## Fe3Pt (space group P2/m, No. 10)
DFT (LDA) results
formation energy per atom: 0.0 eV/atom

## Cu2Ga3NiSc2Zr (space group Ima2, No. 46)
DFT-HSE06 results
remark: doubtful: it includes the strain energy of another functional's geometry
formation energy per atom: -0.6 eV/atom

## BaCaFeO6Sr (space group F-43m, No. 216)
OFR2 results
formation energy per atom: -2.3 eV/atom

## F6FeGaIn (space group C2, No. 5)
r²SCAN+rVV10 results
formation energy per atom: -2.5 eV/atom

## InSc2Te (space group R3m, No. 160)
optB88-vdW results
formation energy per atom: -0.7 eV/atom

## Hf5Cd3 (space group P4/mmm)
DFT-r2SCAN results
formation energy per atom: -0.1 eV/atom

## ordered In0.8Ga0.2P0.8Sb0.2 (space group R3m, No. 160)
SOGGA11 results
formation energy per atom: -0.1 eV/atom

## ordered Al0.75Ga0.25SF (space group P3m1, No. 156)
r²SCAN+D3(BJ) results
formation energy per atom: -2.1 eV/atom